{"compound": "Pb2TeSeO6", "space_group": "Pm", "system": "-1% uniaxial strain along [010]", "method": "PBEsol", "elastic strain energy [meV per atom]": 0.430, "uniaxial tensile stress (negative in compression) [GPa]": -0.675}
{"compound": "1T-hafnium disulphide", "system": "+3% (0001) biaxial strain", "method": "MACE-MPA-0+D3(BJ) (machine-learned potential)", "elastic strain energy [meV per atom]": 20.24, "average in-plane normal stress (+ tensile, − compressive) [GPa]": 4.673}
{"compound": "Cu2O", "space_group": "R-3m", "system": "+1.2% uniaxial strain along [1-100]", "method": "PBEsol", "elastic strain energy [meV per atom]": -0.034, "uniaxial tensile stress (negative in compression) [GPa]": -0.048}
{"compound": "Hf3ZrO8", "space_group": "P-42m", "system": "-3.6% biaxial strain in the (001) plane, other dimensions held", "method": "r2SCAN", "elastic strain energy [meV per atom]": 64.11, "average in-plane normal stress (+ tensile, − compressive) [GPa]": -27.35}